[Zn(OH)₄]²⁻(aq), tetrahedral coordination, spin singlet by B3LYP-D4/C-PCM with no outer waters => shortest bond length from Zn to hydroxide 1.993 Å, longest bond length from Zn to hydroxide 1.999 Å
organosilicate glass (SiCOH) with one methyl group to three Si (modelled as Si30C10O55H30), reaction Si-O + HF → Si-F + H-O of one molecule with one Si-O bond, at one 1.64 Å bond picked for a low transition state, with the attacked Si bonded to 3 O and 1 C, and the leaving O to 2 Si at an angle of 124° to the bond by rev-vdW-DF2 on r2SCAN+rVV10 geometries (remark: the same calculation in r2SCAN+rVV10 missed its lab check on reaction energies; the glass is a bond-switching model) => reaction energy (from the free gas and the empty glass, negative if favourable) -0.35 eV
[Ag(CN)₃]²⁻(aq), trigonal planar, singlet, ligand bound by 3 C; ligand, in any protonation state: cyanide by ωB97M-V/SMD//B3LYP-D4 with no outer waters => intrinsic atomic orbital charge on Ag 0.62 e, mean intrinsic atomic orbital charge per CN ligand -0.87 e
Al in place of Sc at the Al₃Sc(111) / TaN(0001) (WC-type, N-terminated) coincidence interface, antisite coverage of 1 per 0.87 nm², lattice matching 1:4 (surface cells), θ = 0°, ε(TaN) = -1.6%, -1.6% by r²SCAN (remark: not checked against measurements; an idealized interface, with no sites tried inside the TaN; the conductor would break within itself first; the fracture surfaces are metastable) => free-surface segregation energy from a substitutional site in bulk Al3Sc (negative if bound) (antisite atom on the TaN fracture surface) -2.41 eV
monoclinic HfO2 (P21/c), La on Hf's site next to a vacancy of O, charge -2, spin 1/2, on the O site with 3 Hf at a mean 2.08 Å, about C1 symmetry by PBEsol on HSE06 geometries => net spin on all the Hf atoms 0.60 electrons, net spin on all the La atoms 0.04 electrons, net spin on all the O atoms 0.36 electrons
aqueous cleavage of the Si-O bond of Si(OCH3)2(CH2OC(O)(C(CH3)(=CH2)))-OCH3 by acid hydrolysis with H3O⁺, 3 additional explicit H₂O, etchant at 1 mol L⁻¹, associative reaction path by ωB97M-V/SMD//B3LYP-D4 (remark: this method missed its lab check; probably too high, as the hydronium must stay beside the bond) => gas-phase electronic part of the Gibbs energy barrier at 25 °C -66.3 kJ/mol, continuum solvation part of the Gibbs energy barrier at 25 °C 63.8 kJ/mol, zero-point part of the Gibbs energy barrier at 25 °C 6.4 kJ/mol, thermal enthalpy part of the Gibbs energy barrier at 25 °C -2.5 kJ/mol, entropic (-TΔS) part of the Gibbs energy barrier at 25 °C 61.9 kJ/mol
cubic HfN (hafnium(III) nitride) (Fm3̄m) by r²SCAN => mean Bader charge of Hf 1.97 e, mean Bader charge of N -1.97 e
Si(111), with one H on each top Si atom, then modified (added H: 3.5 per nm²), recoil ejection of SiH2 from the surface, recoil: 6.554 eV to whole SiH₂, direction: outward normal, Si-Si bonds to surface: 2, depth of group's Si below highest atom: 0.94 Å, cell: 1.15 nm², temperature: 0 K, one trajectory by r2SCAN molecular dynamics => magnetic moment within the SiH2's atomic spheres (at 8.37 fs) 0.00 μB, magnetic moment within the SiH2's atomic spheres (at 17.48 fs) 0.00 μB, magnetic moment within the SiH2's atomic spheres (at 28.77 fs) 0.00 μB, magnetic moment within the SiH2's atomic spheres (at 43.73 fs) 0.00 μB, magnetic moment within the SiH2's atomic spheres (at 65.55 fs) 0.00 μB, magnetic moment within the SiH2's atomic spheres (at 94.15 fs) 0.00 μB
the aqueous equilibrium [Zr(OH)2(H2O)6]²⁺ + C4H6O6 ⇌ [Zr(C4H4O6)(H2O)6]²⁺ + 2 H2O, ligand, in any protonation state: L-tartrate by r2SCAN-D4/SMD//B3LYP-D4 with 12 explicit outer waters (remark: not checked against measurements, and ωB97M-V/SMD's mean absolute error on binding constants is 1.8 log units) => log10 of the equilibrium constant at 25 °C 8.4
methylated a-SiO₂ (SiOCH model) with 2.8 Si-CH₃ and 1.4 OH per nm², H2O adsorbed on a full inhibitor layer of (dimethylamino)trimethylsilane (bound by SiMe3(NMe2) + H* → SiC3H9* + C2H7N; 0.7 per nm²), in-plane cell area 1.45 nm² by rev-vdW-DF2//r2SCAN+rVV10 (remark: r2SCAN+rVV10 missed its lab check on layers' densities and losses; one patch of a glass that a learned potential made; the slab may have a lower form) => molecular adsorption energy (negative if bound) -0.29 eV
Sr2N (R-3m), r2SCAN structure by LAK (remark: without dispersion, so weakly bound layers or chains may lie too far apart) => mean Fermi velocity 5.33 ×10⁵ m/s
bare α-Al2O3(0001), band of the umbrella of CH3 bonded to Si (3 modes per cell) at the reacting site after the step SiMe3(NMe2) → SiMe3* + NMe2*, 1.4 nm² cell by PBEsol (remark: not checked against measurements; the product may have lower forms; rough, from few k-points) => infrared intensity (per cell, summed over both in-plane directions) 170 km/mol
bare RuAl (110) substrate, C atom (bonded to 3 H and N; one of 8 alike) of intact adsorbed Zr(NMe2)4, adsorption density 1.00 nm⁻² by r2SCAN ΔSCF on r2SCAN+rVV10 geometries (remark: not checked against measurements) => core-level C 1s binding-energy shift (relative to C bonded to 3 H and N in gaseous Zr(NMe2)4, after adding the adsorbate-free surface's work function) -0.60 eV, initial-state part of the C 1s shift (relative to C bonded to 3 H and N in gaseous Zr(NMe2)4, after adding the adsorbate-free surface's work function) 1.59 eV, final-state (screening) part of the C 1s shift (relative to C bonded to 3 H and N in gaseous Zr(NMe2)4, after adding the adsorbate-free surface's work function) -2.19 eV
gas-phase dissociative ionization e⁻ + CH3CO → CH2=C=O⁺ + H + 2 e⁻, parent molecule: acetyl radical by B2GP-PLYP-D3(BJ)//ωB97X-D3(BJ) (remark: not checked against measurements) => thermochemical threshold energy at 0 K 11.25 eV
4H-carborundum, O-vacancy pair (OC–VSi), 4H polytype, charge 0, spin 1, on the hexagonal site of C and the quasi-cubic site of Si, about Cs symmetry, nucleus: C with 3 Si at 1.82 to 1.83 Å, 3.3 Å from the atom with the most spin by HSE06 => principal ¹³C hyperfine value (smallest in size) 47.2 MHz, principal ¹³C hyperfine value (middle in size) 47.8 MHz, principal ¹³C hyperfine value (largest in size) 103 MHz, core-polarization part of the isotropic ¹³C hyperfine coupling -20.9 MHz
aqueous cleavage of the In-O bond of In(OH)2(H2O)-OSn(OH)3 (a cluster model of an oxide of In, Ga, Zn or Sn, such as IGZO or ITO) by water, hydrolysis pathway, in pure water, 3 extra water molecules treated explicitly by r2SCAN-D4/SMD//B3LYP-D4 (remark: this method missed its lab check; includes the metal's uptake of water; the metal may hold too few waters; forms with a further bridge, which can be much lower, were left out) => Gibbs energy of the reactant complex relative to the separated reactants (25 °C) -88.0 kJ/mol, Gibbs energy of the transition state relative to the separated reactants (In-O breaks, 25 °C) -58.4 kJ/mol, Gibbs energy of the product complex relative to the separated reactants (25 °C) -61.4 kJ/mol